Calculated properties

RbU2O6 (space group Pmc21) by DFT (r2SCAN) -> K_0 58 GPa
monoclinic Zn2AlSi2N5 (space group #4) by DFT (PBE) -> K_0 190 GPa
tetragonal MoCuSi2 (space group #129) by DFT (r2SCAN) -> K_0 184 GPa
tetragonal HfNi2ZnAl4 (space group #139) by DFT (r2SCAN) -> K_0 133 GPa